YSc4 in I4/m, (110) surface, 10.4 Å film / DFT-r2SCAN / work function Φ: 3.1 eV
PdCu5Zn6 in Cmmm / r²SCAN+D3(BJ) / mean atomic volume: 12 Å^3/atom